Computed values

tetragonal SrHfO3 (I4/mcm), +2.25% uniaxial strain along [100] / HSE06@PBE / calculated VBM–CBM gap 5.7 eV; vs expt.: unstrained SrHfO3 (cubic perovskite, Pm-3m): band gap = 6.1 eV
rutile HfO2 (P42/mnm, #136), (001) plane strained biaxially by +1% / LDA / calculated VBM–CBM gap 3.6 eV; vs expt.: unstrained HfO2 (phase not stated): band gap = 5.8 eV (approximate)
CdSn2ZnO4 (P4mm, #99), under 3 GPa pressure / HSE06@PBE / calculated VBM–CBM gap 1.6 eV
galena (PbS), under 3 GPa pressure / PBEsol / calculated VBM–CBM gap 0.0 eV; vs expt.: PbS (Fm-3m) at ambient pressure: band gap = 0.4 eV (bulk)
Na3PaF8 (I4/mmm), -1.2% uniaxial strain along [001] / r²SCAN+rVV10 / calculated VBM–CBM gap 5.0 eV
LiTaO3 (C2/c, #15), under biaxial strain of -3% in the (100) plane, other dimensions fixed / PBE0@PBE / calculated VBM–CBM gap 6.7 eV; vs expt.: unstrained LiTaO3 (R3c): band gap = 4.7 eV
SnGe2Si3N8 (Pm, #6), under 15 GPa pressure / HSE06@PBE / calculated VBM–CBM gap 4.0 eV
CoAu2CuSn4 (P2/m, #10), uniaxial [001] strain of +1.5% / r2SCAN / calculated VBM–CBM gap 0.0 eV
InGa5Al2N8 (I-4m2, #119), (001) plane strained biaxially by +1% / GLLB-SC / calculated VBM–CBM gap 2.9 eV
KLiH2S2 (P-4m2, #115) / PBE0 / calculated VBM–CBM gap 4.9 eV
RuCo2Cu (Cm) / PBEsol / calculated VBM–CBM gap 0.0 eV
HfTi2NbSi8 (Amm2, #38) / r²SCAN+rVV10 / calculated VBM–CBM gap 0.0 eV
C11b Hf2Cu, (001) plane strained biaxially by +1.6% / PBEsol / calculated VBM–CBM gap 0.0 eV
Hf3ZrSSe7, 2D slab / HSE03 / calculated VBM–CBM gap 1.0 eV
WMoS2Se2, sheet / HSE06 / calculated VBM–CBM gap 2.1 eV
NbWS3Te (Pmm2, #25), uniaxial [001] strain of +2.4% / LDA / calculated VBM–CBM gap 0.0 eV